| crystal | case | theory | remark | ε(+2/0) − E_VBM, a-In2O3 [eV] | separation between the amorphous In2O3 conduction-band edge and the +2/0 trap level, E_C − E_t [eV] | ε(+2/0) − E_VBM, a-HfO2 [eV] | separation between the amorphous HfO2 conduction-band edge and the +2/0 trap level, E_C − E_t [eV] |
|---|---|---|---|---|---|---|---|
| extra O atom at an interstitial site near the amorphous HfO2/amorphous In2O3 interface | 1.1 Å into the amorphous In2O3 from interface 2, bonded to 2 In + 1 O at charge +2, bonded to 1 Hf + 3 In at charge -2 | HSE | one site in one model; the glass itself may hold the carrier; includes a wider rearrangement of the stack; the defect moves or rebonds away from this site; not converged with the cell's size; its depth differs with its charge; this method missed its lab check | 1.54 | 0.50 | 1.56 | 4.00 |